Simulation summary

1. Al diffusion along the coincidence interface of Cu(111) with Ti(0001), near-coincidence match 4:3, rotated through 30°, Ti layer strained in plane by -0.6% and -0.6%: DFT-PBEsol (remark: the same calculation in r2SCAN missed its lab check; an idealized interface) migration energy of the Al–vacancy pair on Cu sites along [-101] 0.89 eV, migration energy of the Al–vacancy pair on Cu sites along [1-21] 0.89 eV